Task: estimate the GGA-PBEsol result for Sr2SnIrO6 in C2/m.
Answer: calculated band gap 0.00 eV